Computed values

Within CCSD(T)//PBE0-D3(BJ), the gas-phase reaction VEt4 + H2O → VEt3(OH) + C2H6 (remark: not checked against measurements; the barrier from the reactants' complex may be much higher) is found to have a single-step enthalpy of the transition state relative to separated reactants at 298 K of 27.6 kJ/mol.
N2 adsorbed on Ir(111), with a quarter layer of O in fcc hollows (2×2) (coverage 0.98 per nm², intact) was studied in vdW-DF2 (remark: not checked against measurements), where its adsorption energy (negative if bound) equals -0.35 eV.
the gas-phase reaction SiBr4 + H2O → SiBr3(OH) + HBr was studied in PBE0-D3(BJ), where its absolute value of the TS imaginary frequency equals 222 cm^-1, its r‡(O···H), breaking equals 1.078 Å, its r‡(Si···Br), breaking equals 2.797 Å, its Br···H separation in the TS structure for the nascent bond equals 1.844 Å and its Si···O separation in the TS structure for the nascent bond equals 1.763 Å.
Within HSE06 on r2SCAN geometries, an O atom (bonded to 1 In and 3 Zn; 2.58 Å from the defect) at an O vacancy holding one H (charge -1; as H on metal; the missing O was bonded to 2 In and 2 Zn; nearest metals Zn at 1.6 Å, In at 1.9 Å, Zn at 2.3 Å, In at 2.8 Å and Zn at 3.5 Å) in amorphous phase of In-Ga-Zn-O with 1:1:2 cation stoichiometry (remark: such values missed their lab check; a learned potential made the glass; metals trap two of the electrons, and in HSE06 such forms are almost never as stable as charge +1; the sign means little, as η is near 1) is found to have a ¹⁷O quadrupole coupling constant (C_Q) of -1.98 MHz.
a freestanding ZrO₂ membrane with (001) faces and 6 cation layers, derived from the antipolar orthorhombic Pbca polymorph (indexed on a 10.1 × 5.3 × 5.1 Å cell, in-plane lattice relaxed, with areas as cut, bare) was studied in r2SCAN+rVV10 (remark: not checked against measurements), where its ⟨q_Bader⟩ of cations in cation layer 1 (surface layer = 1, average of both faces) equals 2.59 e, its ⟨q_Bader⟩ of cations in cation layer 2 (surface layer = 1, average of both faces) equals 2.67 e and its ⟨q_Bader⟩ of cations in cation layer 3 (surface layer = 1, average of both faces) equals 2.68 e.
erbium-doped HfO₂, monoclinic P21/c polymorph, 6.25% cation-site substitution, 1.56% of O sites vacant as compensation (clamped to the polar phase's (111) plane at +2% biaxial strain, in its own lowest orientation, one quasi-random Hf30Er2O63 cell) was studied in r2SCAN+rVV10 (remark: not checked against measurements), where its shortest cell edge in the pseudocubic setting equals 4.962 Å, its length of the middle pseudocubic axis equals 5.116 Å and its longest pseudocubic lattice parameter equals 5.305 Å.
Within HSE06 on r2SCAN geometries, a Ga atom (bonded to 4 O; 3.61 Å from the defect) at an O vacancy holding one H (charge -1; as H on metal; the missing O was bonded to 1 In and 2 Ga; nearest metals Ga at 1.5 Å, Ga at 1.7 Å, In at 2.7 Å, Zn at 3.1 Å and In at 3.5 Å) in amorphous phase of In-Ga-Zn-O with 1:3:2 cation stoichiometry (remark: such values missed their lab check; a learned potential made the glass; metals trap two of the electrons, and in HSE06 such forms are almost never as stable as charge +1) is found to have a C_Q (e²qQ/h) of ⁷¹Ga of 17.6 MHz.
HexSH adsorbed on amorphous Si2N2O with 1.7 NH2, 3.4 OH and 3.4 NH per nm² (coverage 0.85 per nm², intact) was studied in r2SCAN+rVV10 (remark: not checked against measurements; one small patch, and a learned potential made the glass; the surface is metastable, as it has a lower form), where its adsorption energy (negative if bound) equals -0.81 eV.
the gas-phase dissociative electron attachment e⁻ + TiCl(NH2) → TiCl + NH2⁻ was studied in r2SCAN-D4//ωB97X-D3(BJ) (remark: not checked against measurements), where its thermochemical onset at 0 K equals 3.40 eV.
Within LAK, 1T-hafnium(IV) telluride (space group P-3m1, trigonal) (r2SCAN structure) (remark: without dispersion, so weakly bound layers or chains may lie too far apart; its Fermi surface is small, so slight doping could change this greatly; it has a gap, or nearly one, in some functional, so may be no metal; the lattice has imaginary phonons at 295 K in one or more functionals) is found to have an average carrier speed at the Fermi level of 2.95 ×10⁵ m/s.
Within r2SCAN+rVV10, a wurtzite-phase Al₀.₆₇Sc₀.₃₃N (0001) layer between two grounded Ru (0001) contacts (6 cation planes thick, ordered alloy with zigzag chains of the rarer cation, hcp Ru strained to fit the film, abrupt single-domain model, at the interface that the polarization points away from) (remark: not checked against measurements) is found to have a number of contacts from film Sc to electrode Ru, normalized by interface area of 13.3 per nm², a minimum distance between Sc in the film and Ru in the electrode of 2.69 Å and an average contact length d_avg from scandium in the film to ruthenium in the electrode of 3.13 Å.
the reaction cyclo[C(CH2CH3)(SiH3)CHCHCHCH]* → (EtCp)* + SiH3* on Ru/Si-terminated CsCl-type RuSi(110) was studied in r2SCAN+rVV10//rev-vdW-DF2 (remark: the same calculation in rev-vdW-DF2 missed its lab check; it probably has a faster way to split), where its energy barrier for the surface reaction from the adsorbed initial state equals 1.20 eV and its transition-state level on the energy profile, with the gas-phase reactant as zero equals -1.52 eV.
Within DFT-PBEsol, the band of the Hf-O stretch of O bonded to two Al and Hf (mixed with the skeletal bend at Al bonded to six O; Al-O stretch of O bonded to two Al and Hf; one mode per cell) at the reacting site before the step O-HfCl3* + H2O → O-HfCl2(OH)* + HCl (earlier: HfCl4 binds at O-H and loses Cl as HCl) on hydroxyl-covered (0001) face of alpha-Al₂O₃ with 15.3 bridged OH groups/nm² (1.4 nm² cell) (remark: such values missed their lab check in r2SCAN+rVV10) is found to have a band position (harmonic approximation) of 738 cm^-1.
Within r2SCAN+rVV10 on rev-vdW-DF2 geometries, an ordered monolayer of the carboxylic acid C11H5F17O2 (R-COOH → RCOO* + ½ H2, R = 1H,1H,2H,2H-perfluorodecyl) on bare Cu(100) (2.63 molecules per nm², 1 per cell) (remark: not checked against measurements) is found to have an average reaction energy per adsorbate (uncoated surface and gas as reference, negative = favourable) of -2.01 eV and a work function of the surface without the monolayer of 4.67 eV.
the polar dissociation of an isolated AsBr₂ molecule to AsBr⁺ and Br⁻ by electron impact was studied in PBE0-D3(BJ)//ωB97X-D3(BJ) (remark: not checked against measurements), where its thermochemical onset at 0 K equals 8.19 eV.
The initial uptake of bis(ethylcyclopentadienyl)ruthenium after the inhibitor butanal (100 Pa; a layer with a one-molecule gap in each cell wherever it stays) on bare TiN(100) substrate compared with an amorphous Si₃N₄ substrate exposing 4.3 NH₂ and 4.3 NH sites per nm² (precursor at 10 Pa) was studied in transition-state theory on optB88-vdW//r2SCAN+rVV10 (no better than guessing on published processes) (remark: r2SCAN+rVV10 missed its lab check on sticking probabilities; first steps on ideal surfaces, not a film's selectivity; one patch of a glass that a learned potential made; the slab has a lower form; this approach missed its lab check on selectivity; uptake on Si3N4 is rough; uptake on TiN(100) is rough), where its base-10 logarithm of the TiN(100)-to-Si₃N₄ uptake rate ratio at 150 °C equals -0.9, its base-10 logarithm of the TiN(100)-to-Si₃N₄ uptake rate ratio at 250 °C equals -0.7 and its base-10 logarithm of the TiN(100)-to-Si₃N₄ uptake rate ratio at 350 °C equals -0.4.
Within r2SCAN ΔSCF on r2SCAN+rVV10 geometries, a surface Al atom (bonded to 6 Ru and 4 Al, and to Ga of the adsorbate; 0.1 Å below the adsorbate-free surface's top heavy atom) beside intact adsorbed GaMe3 on clean RuAl(110) (coverage 1.00 per nm²) (remark: its lab check passed, but had no case like this; at best metastable, as a reacted form is lower) is found to have a ΔEB(Al 2p3/2) relative to the substrate line of 0.16 eV, an initial-state part of BE(Al 2p3/2) − BE(substrate Al 2p3/2) of 0.33 eV and a final-state contribution to the Al 2p3/2 core-level shift relative to the substrate peak of -0.17 eV.
Within r2SCAN+rVV10 with PBEsol's Born charges and ε∞, the perovskite modification of SrHfO₃ (stress-free, space group Pnma, pseudocubic axes a ≤ b ≤ c, single domain at 0 K and fixed strain) (remark: not checked against measurements) is found to have a ΔD/(ε0 ΔE) along a between E = ±1 MV/cm of 28.1, a field-induced polarization along a at 1 MV/cm of 2.40 μC/cm2 and a volumetric energy density on charging to 1 MV cm⁻¹ along a of 1.20 J/cm³.
the reaction in water in which HF, acting with HCl, cleaves the Si–O bond of a Si(OH)₂F-OSi(OH)₃ cluster used to model SiO₂ (3 further explicit waters, etchant at 1 mol/L, its parts already together, associative path) was studied in ωB97M-V/C-PCM//B3LYP-D4 (remark: this method missed its lab check), where its reactant-complex free energy at 25 °C, referenced to the free reactants equals 24.8 kJ/mol, its ΔG‡(TS1) vs. separated reactants (Si–F formation + H transfer, 25 °C) equals 36.5 kJ/mol, its ΔG for forming the first intermediate, an adduct, from the separate reactants at 25 °C equals 37.3 kJ/mol, its Gibbs energy ΔG of the 2nd intermediate (addition complex) relative to the infinitely separated reactants at 25 °C equals 20.2 kJ/mol, its Gibbs energy ΔG of the Si–O bond-breaking transition state TS3 at 25 °C referenced to infinitely separated reactants equals 31.3 kJ/mol and its relative free energy of the product complex (PC) at 25 °C, with the sum of the isolated reactants set to zero equals 7.6 kJ/mol.
P_In near the Al₂O₃/In-terminated InP(001) interface (0.9 Å into the InP from interface 1, the upper cation-terminated (001) face of InP against Al2O3, at a site bonded to 3 O + 2 P) was studied in hybrid DFT (HSE06) (remark: one site in one model; one charge is only metastable; a charge may be bound only by the small cell; this method missed its lab check), where its (-1/-2) charge transition level above the VBM of InP equals 1.51 eV, its distance below the InP CBM of the Fermi level at which charge states -1 and -2 have equal formation energy equals -0.19 eV, its -1/-2 CTL referenced to the VBM of amorphous Al₂O₃ equals 3.24 eV and its trap level (-1/-2) below EC of a-Al₂O₃ equals 2.20 eV.
The reaction Ta(NMe2)5 → Ta(NMe2)4* + NMe2* (Ta(NMe2)5 = pentakis(dimethylamido)tantalum) at a full inhibitor layer of aniline (bound by aniline → C6H6N* + ½ H2; 2.0 per nm²), less one molecule per cell, on W(110) (clean surface) (1.48 nm² cell) was studied in rev-vdW-DF2//r2SCAN+rVV10 (remark: not checked against measurements; a product has no bond to the surface, and might desorb), where its reaction energy to the adsorbed products, relative to the separated reactants equals -1.07 eV.
Within DFT (r2SCAN), LaRh (space group Cmcm) (r2SCAN structure, axes a < c < b) is found to have an average carrier speed at the Fermi level of 5.44 ×10⁵ m/s.
Within r2SCAN+rVV10//rev-vdW-DF2, SiClCH3 adsorbed on Ni-terminated δ-Ni2Si(100) (axes b < a < c) (remark: the same calculation in rev-vdW-DF2 missed its lab check; some starts fell apart, so it may be short-lived) is found to have a formation energy referenced to gas-phase CH₄, SiH₄, HCl and H₂ of -2.12 eV.
Within ωB97M-V//ωB97X-D3(BJ), the gas-phase silylation Ir(MeCp)(chd) + SiH4 → Ir(SiH3)(chd) + MeCpH (MeCpH: 1-methylcyclopentadiene, chd: 1,3-cyclohexadiene) (remark: not checked against measurements; the saddle lies below the separated products; part of the path wasn't followed, so the barrier may be higher) is found to have an enthalpy of the singlet transition state relative to the separated reactants at 298 K of 102.7 kJ/mol.